crystal, space group, method, result
trigonal Ni3Co8Fe, P-31m, MEAM (force field), C44 78.30 GPa; Poisson's ratio (Hill) 0.320; longitudinal wave speed cL in a polycrystal 6.095 km/s; transverse wave speed cT in a polycrystalline solid 3.134 km/s; Debye temperature derived from elastic moduli 468.4 K
tetragonal Ga2ZnMn5, I4/mmm, MACE-MPA-0 (machine-learned potential), C44 102.7 GPa; Poisson's ratio (Hill) 0.289; longitudinal wave speed cL in a polycrystal 5.047 km/s; transverse wave speed cT in a polycrystalline solid 2.748 km/s; Debye temperature derived from elastic moduli 386.2 K
trigonal Pd2Co3Fe, P3m1, PET-OMat-S (machine-learned potential), C44 46.61 GPa; Poisson's ratio (Hill) 0.323; longitudinal wave speed cL in a polycrystal 4.858 km/s; transverse wave speed cT in a polycrystalline solid 2.483 km/s; Debye temperature derived from elastic moduli 355.1 K
FeCo2Ni2, R3m, MEAM (force field), C44 72.45 GPa; Poisson's ratio (Hill) 0.325; longitudinal wave speed cL in a polycrystal 6.078 km/s; transverse wave speed cT in a polycrystalline solid 3.097 km/s; Debye temperature derived from elastic moduli 462.1 K
hexagonal Sc3YMg3, P63/m, PET-OMAD-S (machine-learned potential), C44 29.66 GPa; Poisson's ratio (Hill) 0.252; longitudinal wave speed cL in a polycrystal 5.136 km/s; transverse wave speed cT in a polycrystalline solid 2.958 km/s; Debye temperature derived from elastic moduli 338.5 K
tetragonal NbTiGe, P4/nmm, PET-OMat-S (machine-learned potential), C44 65.53 GPa; Poisson's ratio (Hill) 0.301; longitudinal wave speed cL in a polycrystal 5.872 km/s; transverse wave speed cT in a polycrystalline solid 3.132 km/s; Debye temperature derived from elastic moduli 408.6 K
Y3Ag2Al, P-3m1, PET-OMat-S (machine-learned potential), C44 25.66 GPa; Poisson's ratio (Hill) 0.315; longitudinal wave speed cL in a polycrystal 4.120 km/s; transverse wave speed cT in a polycrystalline solid 2.144 km/s; Debye temperature derived from elastic moduli 247.1 K
Ba4AgZn, P4/mmm, PET-MAD-S 1.6 (machine-learned potential), C44 7.49 GPa; Poisson's ratio (Hill) 0.284
trigonal Cu7PdPt4, P-3m1, SevenNet-l3i5 (machine-learned potential), C44 49.44 GPa; Poisson's ratio (Hill) 0.354
MoIr2Co, I4/mmm, SevenNet-0 (machine-learned potential), C44 112.8 GPa; Poisson's ratio (Hill) 0.384; longitudinal wave speed cL in a polycrystal 4.551 km/s; transverse wave speed cT in a polycrystalline solid 1.976 km/s; Debye temperature derived from elastic moduli 276.2 K
tetragonal SnTiBa2O6, P4/mmm, HSE06, C44 117.7 GPa; Poisson's ratio (Hill) 0.244; longitudinal wave speed cL in a polycrystal 6.955 km/s; transverse wave speed cT in a polycrystalline solid 4.045 km/s; Debye temperature derived from elastic moduli 564.2 K
tetragonal LaSbO4, I41/a, SevenNet-0 (machine-learned potential), C44 27.21 GPa; maximum phonon frequency at Γ (simulation cell) 689.9 cm-1; Poisson's ratio (Hill) 0.373; longitudinal wave speed cL in a polycrystal 5.029 km/s; transverse wave speed cT in a polycrystalline solid 2.265 km/s; Debye temperature derived from elastic moduli 310.1 K
Na2CdSiSe4, I-42m, PET-OMAD-S (machine-learned potential), C44 9.68 GPa; Poisson's ratio (Hill) 0.309; longitudinal wave speed cL in a polycrystal 3.224 km/s; transverse wave speed cT in a polycrystalline solid 1.695 km/s; Debye temperature derived from elastic moduli 197.9 K
tetragonal NiCaSiGe2, I4mm, MACE-MPA-0 (machine-learned potential), C44 37.38 GPa; Poisson's ratio (Hill) 0.317; longitudinal wave speed cL in a polycrystal 4.951 km/s; transverse wave speed cT in a polycrystalline solid 2.563 km/s; Debye temperature derived from elastic moduli 326.2 K
trigonal Ni5Pd2Co7, P3m1, PET-OMat-S (machine-learned potential), C44 58.40 GPa; Poisson's ratio (Hill) 0.317
tetragonal Pd3CoFe2, P4/mmm, PET-OMat-S (machine-learned potential), C44 96.58 GPa; Poisson's ratio (Hill) 0.277; longitudinal wave speed cL in a polycrystal 4.945 km/s; transverse wave speed cT in a polycrystalline solid 2.746 km/s; Debye temperature derived from elastic moduli 381.2 K